compound & case & theory & remark & result \\
\hline
β-Si3N4(0001) with 6.0 NH2 and 6.0 NH per nm² & reaction N-SiH2(NEt2)* + NH3 + NH3 → N-SiH2(NH2)* + HNEt2 + NH3 (co-reactant's ligand exchange; following N-H* + SiH2(NEt2)2 → N-SiH2(NEt2)* + HNEt2; the grafted Si is bonded to one NH of the surface), 1.50 nm² cell & RPBE//r²SCAN+rVV10 & not checked against measurements & co-adsorption energy of both molecules before reaction (negative if bound) -0.17 eV; reaction energy (from the separated reactants to the separated products) -0.37 eV; reaction energy (from the separated reactants to the adsorbed products, before desorption) -0.22 eV; desorption energy of both gaseous products -0.15 eV \\
Si(111):OH (one OH bound to each first-layer Si) & etch step (*Si)3Si(OH) + HF(g) + HF(g) → (*Si)3SiF + HF(g) + H2O(g) (HF replacing OH, with a second HF as the proton's relay), 1.15 nm² cell & HSE06-D3(BJ)//r²SCAN+rVV10 with a CCSD(T) cluster correction & not checked against measurements & co-adsorption energy of both molecules before reaction (negative if bound) -1.43 eV; reaction energy (from the separated reactants to the separated products) -0.29 eV; reaction energy (from the separated reactants to the adsorbed products, before desorption) -1.47 eV; desorption energy of both gaseous products 1.18 eV \\
α-cristobalite SiO2(101) surface with 4.9 single silanols/nm² & etch step (*CH2)SiF(CH3)2 + HF(g) + H2O(g) → *CH3 + H2O(g) + SiF2(CH3)2(g) (HF breaking the last Si-C back bond, with H2O as the proton's relay), 1.63 nm² cell & r²SCAN+rVV10 & not checked against measurements & co-adsorption energy of both molecules before reaction (negative if bound) -1.35 eV; reaction energy (from the separated reactants to the separated products) -1.11 eV; reaction energy (from the separated reactants to the separated products, at the best site found) -1.17 eV; reaction energy (from the separated reactants to the adsorbed products, before desorption) -2.21 eV; desorption energy of both gaseous products 1.11 eV \\
Ge(111), with one H on each top Ge atom & etch step (*Ge)SiF3 + HF(g) + H2O(g) → *GeH + H2O(g) + SiF4(g) (HF breaking the last Si-Ge back bond, with H2O as the proton's relay), 1.25 nm² cell & r²SCAN+rVV10 & not checked against measurements & co-adsorption energy of both molecules before reaction (negative if bound) -0.86 eV \\